Simulation summary

[r²SCAN+rVV10] Si(100)-(2×1), with one OH and one H on each dimer, and every OH on the same side of the row, inhibitor layer of aniline (bound by aniline → C6H6N* + H*, opening a bond of the surface), 1.18 nm² cell, 0.8 molecules per nm² (remark: this layer may not form): fraction of the surface covered by the molecules' van der Waals spheres = 0.25, diameter of the widest opening = 8.8 Å, mean height of the molecules' top atoms above the surface = 4.4 Å
[transition-state theory on r²SCAN on r²SCAN+rVV10 geometries] Si27C18O45H54 supercell representing low-k OSG (SiCOH) with 2 terminal methyls per 3 Si, one triplet O2 molecule (remark: not checked against measurements; the glass is a bond-switching model; the search can miss sites where the gas takes an electron or reacts; uncertain by an order of magnitude or more; a real film may be far more permeable; in some cells what the saddle joins is unconfirmed, or the top is approximate, as no saddle converged, or the gas only turns or shifts at the saddle): log10 of the permeability in mol/(m s Pa) (dilute gas, 25 °C, median over 5 cells) = -19.5, log10 of the permeability in mol/(m s Pa) (dilute gas, 200 °C, median over 5 cells) = -17.5, log10 of the permeability in mol/(m s Pa) (dilute gas, 400 °C, median over 5 cells) = -16.5
[PBEsol ΔSCF on r²SCAN+rVV10 geometries] bare monoclinic HfO2(001), surface Hf atom (bonded to 6 O, and to Cl of the adsorbate; 1.1 Å below the adsorbate-free surface's top heavy atom) beside reacted SiMe3Cl (split into C3H9Si (on O) and Cl (on Hf)), coverage 0.95 per nm² (remark: its lab check passed, but had no case like this; the surface is metastable, as it has a lower form; its calibration, in a metal, may not carry over; other products may be lower; less sure for a transition metal in a compound): core-level Hf 4f7/2 binding energy (from the vacuum level of the adsorbate-free surface, calibrated to one measured line) = 21.65 eV
[scalar-relativistic r²SCAN] two-atom system of uncharged Be and Pt in free space, lowest state found, classical two-body scattering using the repulsive portion of V(R), COM collision energy (remark: not checked against measurements): momentum-transfer cross section (at 100 eV) = 2.40 Å², momentum-transfer cross section (at 300 eV) = 1.37 Å², momentum-transfer cross section (at 1000 eV) = 0.645 Å², momentum-transfer cross section (at 3000 eV) = 0.286 Å²
[detailed balance with unit sticking on RPBE//rev-vdW-DF2] adsorbed WOCl3 on W(110) (remark: the same calculation in rev-vdW-DF2 missed its lab check on binding energies): log10 of the desorption rate constant in s⁻¹ (200 °C) = -16.4, log10 of the desorption rate constant in s⁻¹ (300 °C) = -10.2, log10 of the desorption rate constant in s⁻¹ (400 °C) = -5.9
[DFT (r2SCAN)] Al segregant at the N-terminated Ir(111)/TiN(111) coincidence interface, solute on the most compressed Ir site, one per 1.02 nm², 16:13 cell match, 13.9° rotation, TiN strain 0.8% and 0.8% (remark: not checked against measurements; an idealized interface, with no sites tried inside the TiN): segregation energy from a substitutional site in bulk Ir (negative if bound) = -0.38 eV
[r²SCAN+rVV10] pristine (100) surface of TiN, inhibitor layer of methanethiol (bound by MeSH → CH3S* + ½ H2), A = 1.78 nm², θ = 0.6 molecules nm⁻² (remark: its electronic state is in doubt): fraction of the surface covered by the molecules' van der Waals spheres = 0.10, diameter of the widest opening = 13.5 Å, mean height of the molecules' top atoms above the surface = 3.7 Å
[HSE06 on r²SCAN geometries] amorphous In-Ga-Zn oxide (In:Ga:Zn = 3:2:1), In atom (neighbours O at 2.04, 2.06, 2.07 and 2.07 Å; nearest metal Ga at 3.27 Å; 5.02 Å from the defect) at an O vacancy (charge +1; the missing O was bonded to 1 In, 1 Ga and 1 Zn; nearest metals Ga at 1.9 Å, Zn at 2.5 Å, In at 2.6 Å, In at 3.1 Å and Ga at 3.4 Å) (remark: not checked against measurements; a learned potential made the glass; it may ionize in a larger cell; this method's Ga and In couplings were 30 to 70% too small in two measured radicals; the isotropic part lacks core polarization; this form is never the stable one in HSE06): isotropic ¹¹⁵In hyperfine coupling = 164 MHz, principal ¹¹⁵In hyperfine value (smallest in size) = 160 MHz, principal ¹¹⁵In hyperfine value (middle in size) = 160 MHz, principal ¹¹⁵In hyperfine value (largest in size) = 171 MHz
[transition-state theory on PBE0-D3(BJ)] gas-phase reaction Rh(MeCp)(CO)2 + H2 → RhH(CO)2 + MeCpH (remark: not checked against measurements; the saddle lies below the separated products; oxidative addition wasn't searched): log10 of the rate per molecule in s⁻¹ under 100 Pa of the co-reactant (200 °C) = -10.6, log10 of the rate per molecule in s⁻¹ under 100 Pa of the co-reactant (300 °C) = -8.1, log10 of the rate per molecule in s⁻¹ under 100 Pa of the co-reactant (400 °C) = -6.3
[DFT (PBEsol)] Mo in Im-3m, cubic, magnesium replacing molybdenum at the pure screw (1/2)⟨111⟩ dislocation, b = 1/2⟨111⟩, line direction ⟨111⟩, defect spacing of 8.1 Å along the line (remark: the same calculation in r2SCAN missed its lab check in other metals): binding energy to the dislocation (positive if they attract) = 0.36 eV
[DFT (r2SCAN)] amorphous 2:1:1 indium-gallium-zinc oxide, In atom (neighbours O at 2.13, 2.15, 2.21, 2.23, 2.27 and 2.37 Å; nearest metal Zn at 3.08 Å; 4.11 Å from the defect) at an O vacancy (charge +1; the missing O was bonded to 1 In, 1 Ga and 1 Zn; nearest metals Ga at 1.7 Å, In at 1.9 Å, Zn at 2.0 Å, Ga at 3.2 Å and Zn at 3.5 Å) (remark: a learned potential made the glass; this form is never the stable one in HSE06): net s spin on the atom (in its PAW sphere) = 0.002 electrons, net p spin on the atom (in its PAW sphere) = 0.001 electrons, net d spin on the atom (in its PAW sphere) = 0.000 electrons
[BEEF-vdW on rescaled rev-vdW-DF2 geometries] O in place of one Si atom in the top plane of the Si-terminated C49-TiSi2(021) surface, axes a < c < b, O relaxes off the site (remark: the same calculation in rev-vdW-DF2 missed its lab check on pure metals; the real surface would probably be partly covered by its own adatoms): substitution energy (O taken from gaseous H2O minus H2, Si returned to solid Si) = -1.09 eV, segregation energy (from the like site 5.4 Å deep, negative if this site is favored) = -2.82 eV